{"compound": "TlIn2P3", "space_group": "#156", "system": "+3% uniaxial strain along [1-100]", "method": "SevenNet-l3i5 (machine-learned potential)", "volume [Å³/atom]": 27.4}
{"compound": "MgSnPbBr6", "space_group": "#149", "system": "at 6 GPa", "method": "HSE06@PBE", "computed band gap [eV]": 2.26}
{"compound": "MoCrO3S3", "space_group": "#6", "system": "at 4.5 GPa", "method": "PBE+D3(BJ)", "lattice constant a [Å]": 4.857, "lattice constant b [Å]": 5.824, "lattice constant c [Å]": 5.211, "density [g/cm³]": 3.664, "mean distance to the nearest neighbour [Å]": 1.855, "shortest distance from S to its first shell of neighbours [Å]": 2.004}
{"compound": "LuAlSi2O7", "space_group": "#15", "method": "mBJ", "mean electron effective mass [m_e]": 0.50}
{"compound": "PbZn5STe5", "space_group": "#156", "method": "r²SCAN", "hole mass (harmonic mean over directions) [m_e]": 0.347}
{"compound": "In5GaBi6", "space_group": "#115", "system": "+1.5% biaxial strain in the (100) plane, other dimensions held", "method": "GGA-PBEsol", "mean in-plane stress, positive in tension [GPa]": 1.297}
{"compound": "ZnCo3C", "space_group": "Pm-3m", "system": "spins ferromagnetic", "method": "GGA-PBEsol", "density of states within about 0.4 eV of the Fermi level [states/eV per atom]": 0.918, "spin polarisation near the Fermi level [%]": -28.82, "largest spin moment on one atom [μB]": 0.377}
{"compound": "hexagonal lanthana", "space_group": "#164", "system": "-1.5% biaxial strain in the (11-20) plane", "method": "GGA-PBEsol", "lattice constant a [Å]": 3.876, "lattice constant c [Å]": 5.945, "density [g/cm³]": 6.890, "mean distance to the nearest neighbour [Å]": 2.402, "shortest distance from La to its first shell of neighbours [Å]": 2.344, "longest distance from La to its first shell of neighbours [Å]": 2.705, "experiment": "unstrained La2O3 (P-3m1): density 6.58 g/cm³; unstrained La2O3 (hexagonal La2O3 type, P-3m1): a = 3.93, c = 6.12 Å (X-ray diffraction)"}
{"compound": "CoIr2NiSi4", "space_group": "Pm", "method": "GGA-PBE", "volume [Å³/atom]": 13.4}
{"compound": "Mg2Cd2SeTe3", "space_group": "#42", "method": "PET-OMAD-S+D3(BJ) (machine-learned potential)", "remark": "without LO-TO splitting", "highest zone-center phonon frequency [cm-1]": 284}
{"compound": "Pb6SSe5", "space_group": "#8", "method": "GGA-PBE", "volume [Å³/atom]": 36.0}
{"compound": "Co2NiSi6", "space_group": "#71", "system": "at 10 GPa", "method": "PET-OMAD-S (machine-learned potential)", "volume [Å³/atom]": 11.9}
{"compound": "Cu2NiSe3", "space_group": "#187", "system": "at 4.5 GPa", "method": "SevenNet-l3i5 (machine-learned potential)", "volume [Å³/atom]": 18.7}
{"compound": "Lu3MnO6", "space_group": "#36", "method": "r²SCAN", "largest spin moment on one atom [μB]": 3.620}
{"compound": "t-hafnia", "method": "LDA", "remark": "doubtful", "static dielectric constant": 45.4, "experiment": "HfO2 (phase not stated): static permittivity 21 (approximate value)"}
{"compound": "Pb2AlNbO6", "space_group": "#123", "method": "MACE-MPA-0 (machine-learned potential)", "lowest optical phonon at the zone centre (negative if imaginary) [cm⁻¹]": -99.77}